HSE06 predicts that GeMoO4 [C2/m] (temperature: 300) has a four-phonon scattering rate normalized to the total rate for heat-carrying phonons at room temperature (BTE at the HSE06 level) of 2.2 % and a phonon mean-free-path at a normalised accumulated thermal conductivity of 0.5 at room temperature (Peierls–Boltzmann equation, HSE06) of 53.3 nm. r²SCAN gives Sr$_{4}$Nb$_{5}$O$_{15}$ [C2/m, No. 12] a minimum plasma frequency over all directions of 3.59 eV, an intraband plasma frequency maximised over crystal directions of 3.73 eV, an ω$_{p}$ (E ∥ a) of 3.66 eV, a plasma frequency ω$_{p}$ along b of 3.73 eV, a Drude plasma frequency for E ∥ c of 3.65 eV and a root mean square Fermi velocity of 5.84 10⁵ m/s.